| Formula | Space group | Functional | Remark | Result | experimental value |
|---|---|---|---|---|---|
| Hg3BiI3 | Pm | r²SCAN | - | mean distance between the bismuth site and the 4 closest atoms 2.820 angstrom | - |
| MgIn7La4Pt2Li2 | P1, #1 | r²SCAN | - | atomic volume 24.2 A^3/atom | - |
| nickeline (NiAs) | P63/mmc | PET-OMat-S (machine-learned potential) | - | enthalpy of formation -0.28 eV per atom | formation enthalpy = -72 kJ/mol (hexagonal, 298 K) |
| ScMn2B6 | Immm | PBEsol | - | atomic volume 8.4 A^3/atom | - |
| BaSrScTiO6 | F-43m, #216 | r²SCAN | - | lattice parameter a 8.091 angstrom; crystallographic density Dx 5.189 g cm⁻³; mean nearest-neighbour distance 2.152 angstrom | - |
| CaCuZn2Se4 | I-42m, #121 | TASK | - | computed electronic band gap 0.00 eV | - |
| MgTiHgGa | Pmmm, #47 | LDA | - | density of states N(E) averaged over approximately EF ± 0.2 eV 0.446 states/eV per atom; average band velocity magnitude at EF 4.361 10⁵ m/s | - |
| Sr2PtCd | R3m, #160 | PBEsol | - | density of states N(E) averaged over approximately EF ± 0.2 eV 0.614 states/eV per atom | - |
| Nb2Co2GeSi | Pmc21 | PET-OMat-S (machine-learned potential) | - | enthalpy of formation -0.59 eV per atom | - |
| ZrScP4 | P6/mmm, #191 | PET-OMAD-S (machine-learned potential) | - | atomic volume 16.0 A^3/atom | - |
| Co2Mn | I4/mcm | HSE06 | - | density of states N(E) averaged over approximately EF ± 0.2 eV 0.354 states/eV per atom; near-EF spin polarization 7.94 %; max. atomic spin moment ms 1.988 μB | - |
| Fe4CoGa5 | P4/mmm, #123 | SevenNet-l3i5 (machine-learned potential) | - | elastic stiffness constant C44 83.52 GPa; polycrystalline Poisson's ratio ν (Hill average) 0.348 | - |
| LiHg2TlO4 | I-42m, #121 | SevenNet-0+D3(BJ) (machine-learned potential) | doubtful: the cell is unstable against strain in DFT | elastic stiffness constant C44 19.78 GPa; polycrystalline Poisson's ratio ν (Hill average) 0.409; speed of sound (longitudinal, polycrystalline) 3.185 km s⁻¹; vt (polycrystal) 1.250 km s⁻¹; θD^el 168.2 K | - |
| tetragonal CHN | I4mm, #107 | r²SCAN+D4 | - | computed direct gap Eg,dir 7.214 eV | - |
| Ca2RhO4 | I4/mmm | PBEsol | - | enthalpy of formation -2.07 eV per atom | - |
| 2H-WTe2 | P63/mmc | HSE06 | - | median energy of optical excitations 4.124 eV | - |